Simulation summary

Calculations on Ta5B2As [I4/mcm] with r2SCAN meta-GGA yield an As 4p PDOS per atom integrated over occupied states of 3.5 and a mean energy of the filled arsenic 4p states measured from the Fermi level of -5.59 eV.
Calculations on cubic TbH3 with r2SCAN meta-GGA yield an imaginary part of the dielectric constant due to interband transitions at 0.5 eV of 14, an imaginary part of the dielectric constant due to interband transitions at 0.75 eV of 7.7, an imaginary part of the dielectric constant due to interband transitions at 1 eV of 6.2, an imaginary part of the dielectric constant due to interband transitions at 1.25 eV of 6.2, an imaginary part of the dielectric constant due to interband transitions at 1.5 eV of 7.2 and an imaginary part of the dielectric constant due to interband transitions at 2 eV of 14.
With r2SCAN meta-GGA, we obtain for HfRuRh2B [P4/mmm] a bare intraband plasma frequency ħω_p of 3.53 eV, a smallest principal Drude plasma energy ħω_p of 3.09 eV, a lowest plasmon energy of 13.38 eV, an absorptance averaged over the solar spectrum in the opaque limit of 50 %, a luminous transmittance T_lum for a 10 nm thin film of 24 % and a spectral width of the hyperbolic regime of 0.00 eV.
Calculations on PbCd3(CO3)4 [R32] with r2SCAN meta-GGA yield a closest C–O contact distance of 1.28 Å, a closest Cd–O contact distance of 2.24 Å and a closest Pb–O contact distance of 2.55 Å.
With r²SCAN+rVV10, we obtain for CdInCl3 [Pnma] an energy above the hull (EAH) of 0.0 meV/atom, a cohesion energy of 2.85 eV per atom and a theoretical density of 4.31 g/cm³.
With r²SCAN+U, we obtain for MgCrF6 [R-3] a G of 36.1 GPa, an elastic modulus (E) of 76.0 GPa, a Poisson ratio of 0.05, a theoretical density of 3.29 g/cm³, a modulus of hydrostatic compression of 23.6 GPa and a universal anisotropy of 2.8.
Calculations on AgBi2IrO8 [Cmmm] with r2SCAN meta-GGA yield an electronic density of states at the Fermi level N(E_F) of 0.14 per eV per atom.
With r2SCAN meta-GGA, we obtain for Mg5In6Al [Immm] a small-sphere absorption in water over the 400–700 nm range of 4.7 μm²/μm³ and a small-sphere absorption in water over the 700–1350 nm range of 1.8 μm²/μm³.
With r²SCAN+rVV10, we obtain for La8IrSe4S3 [R-3m] an incompressibility of 75 GPa.
With r2SCAN meta-GGA, we obtain for BaPd2Si2 [C2/m] a barium 5d density of states at the Fermi energy per eV per barium atom of 0.30, a palladium 4d density of states at the Fermi energy per eV per palladium atom of 0.18 and a silicon 3p density of states at the Fermi energy per eV per silicon atom of 0.36.
With r2SCAN meta-GGA, we obtain for Y5Co5Ga [Cmcm] a C11 of 133 GPa, a C12 of 63.1 GPa, a C13 of 59.7 GPa, a C22 of 90.4 GPa, a C23 of 58.2 GPa and a C33 of 125 GPa.
Calculations on FeTiTaO6 [P42nm] with r²SCAN+U shifted to the HSE06 gap yield a photon energy at which the direct absorption coefficient reaches 1 μm⁻¹ of 3.75 eV, a computed absorption edge offset above E_g of 0.31 eV, a photon energy at which the direct absorption coefficient reaches 10 μm⁻¹ of 4.07 eV, a 589 nm absorption coefficient due to k-conserving transitions of 0.00 per μm and an ideal PCE at 0.5 μm absorber thickness (direct transitions only) of 0.6 %.
With r2SCAN meta-GGA, we obtain for ScIrGaAl4 [P4/mmm] a real part of the dielectric function at 633 nm of 4.8 and an optical dielectric constant (imaginary part, 633 nm) of 19.
Calculations on CeTiO4 [P2/c] with r2SCAN meta-GGA yield a closest Ti–O contact distance of 1.86 Å and a closest Ce–O contact distance of 2.25 Å.
With HSE06 hybrid DFT, we obtain for Cu2ZnTeO6 [C2/c] a computed VBM–CBM gap of 3.16 eV.
With r²SCAN+rVV10, we obtain for RbCuGa2Br8 [P-3] an electron effective mass for density of states calculations of 0.37 m_0, a conduction-band effective DOS at 300 K of 5.7e+18 cm^-3, an energy separation to the next conduction band of 0.74 eV, a hole eff. mass of 13 m_0, a density of states effective mass of holes of 19 m_0 and a N_V (300 K) of 2.1e+21 cm^-3.